[r²SCAN+rVV10 for the defects, against the other code's G0W0 band edges] Be2TeSe (I-42d, no. 122): p-type doping limit above G0W0's valence-band top = 0.04 eV, n-type doping limit below G0W0's conduction-band bottom = 0.44 eV